DFT results

DFT-r2SCAN run on amorphous phase of InGaZnO₄ (3 K/ps quench), O atom (bonded to 2 Ga and 1 Zn; to 2 In, 1 Ga and 1 Zn without the defect; 1.83 Å from the defect) at an O vacancy holding one H (charge -1; as H on metal; the missing O was bonded to 1 In, 1 Ga and 2 Zn; nearest metals Zn at 1.6 Å, Zn at 1.9 Å, Ga at 2.2 Å, In at 2.6 Å and Ga at 3.0 Å) (remark: not checked against measurements; a learned potential made the glass; metals trap two of the electrons, and in HSE06 such forms are almost never as stable as charge +1; without the cell's charged background, about 0.2 eV higher per unit of positive charge; with the core hole its sign may differ) finished: initial-state O 1s binding-energy shift (relative to its element's mean in the defect-free film) = 0.17 eV, initial-state O 1s binding-energy shift (relative to the same atom without the defect) = 0.13 eV